Computed values

HSE predicts that a neutral Al vacancy (site 6 of 9) in Al12As9SbP2 (space group Pm) (24-atom cell) has a computed widest gap near the Fermi level of 1.374 eV and a computed gap between filled and empty levels of 0.000 eV. GGA-PBEsol gives the (100) face of NiZnGa4 (space group C2/m) (13.3-Å-thick slab) a surface energy of 0.94 J/m2. PW91 predicts that a neutral Mn vacancy (V_Mn) in barium manganite (space group P63mc) (30-atom simulation cell, with respect to the elemental phases) (remark: doubtful: it includes the strain energy of another functional's geometry) has a formation energy of 5.06 eV. r²SCAN gives CaSi2 (space group Fddd) a lattice constant a of 6.043 Å, a lattice constant b of 6.057 Å, a lattice constant c of 13.49 Å, a density of 2.590 g/cm³, a mean distance to the nearest neighbour of 2.558 Å and a mean distance from Ca to its 12 nearest neighbours of 3.186 Å. Experiment gives CaSi2 (C12, R-3m) a density of 2.5 g/cm³. MACE-MPA-0+D3(BJ) (machine-learned potential) gives a 2D sheet of HfSn2Se6 (space group C2/m) (1 monolayer) a cleavage energy of 0.37 J/m2. PET-OMAD-S (machine-learned potential) gives LiCuCl2 (space group P3m1) a formation energy of -1.13 eV/atom. GGA-PBEsol gives the (100) face of Ni4GeSi (space group Pmn21) (7.5-Å-thick slab) a work function of 5.01 eV. GGA-PBEsol gives the (001) face of zinc tin antimonide (space group P-4m2) (18.8-Å-thick slab) a surface energy of 0.20 J/m2. GGA-PBE gives the (11-20) surface of Ga2AlP2As (space group P3m1) (9.8 Å film) an ionization energy of 5.32 eV. LAK gives a neutral H interstitial defect (H_i) in cubic tungsten(VI) oxide (32-site supercell, μ_W at the W-rich limit) (remark: doubtful: it includes the strain energy of another functional's geometry) a formation energy of 2.37 eV. GGA-PBEsol predicts that La2Pt3AuSnSi3 (space group P1) has a volume of 19.7 Å³/atom. GGA-PBEsol predicts that CoRhAg2Cu4 (space group P4/nmm) has a density of states within about 0.4 eV of the Fermi level of 0.858 states/eV per atom, a spin polarisation near the Fermi level of -47.70 % and a largest spin moment on one atom of 1.601 μB.